DFT results

[DFT-HSE06] interstitial oxygen in an m-HfO₂(010) stack contacted on both sides by TiN(001) electrodes, 9.4×10¹³ defects/cm² in monoclinic HfO₂, 6.4 Å from the electrode's outermost atomic layer at interface 1 (remark: one site in one model; the defect moves or rebonds away from this site; includes another atom's leaving its site; includes a wider rearrangement of the stack; a lone defect's would differ; only one void was searched; not checked against measurements): formation energy at the electrode's Fermi level (against O2 molecules) = -5.51 eV
[DFT-HSE06] H_i in an m-HfO₂(001) stack with Ti₃AlC(001) electrodes on both sides, within the electrode, d = 4.1 Å from interface 1, 7.5×10¹³ cm^-2 (remark: one site in one model; run without spin; not checked against measurements): formation energy at the electrode's Fermi level (against H2 molecules) = 0.02 eV
[DFT-HSE06] Mo(110)/m-HfO₂(010)/Mo(110) stack with an interstitial H, separation of 1.2 Å from the electrode's top atomic plane facing interface 1, areal concentration 9.4×10¹³ cm⁻² (remark: one site in one model; not checked against measurements): formation energy at the electrode's Fermi level (against H2 molecules) = -0.73 eV
[DFT-PBEsol] W(110)/m-HfO₂(010)/W(110) stack with an interstitial O, separation of 1.6 Å from the electrode's top atomic plane facing interface 2, areal concentration 9.4×10¹³ cm⁻² (remark: one site in one model; not checked against measurements): formation energy at the electrode's Fermi level (against O2 molecules) = -4.29 eV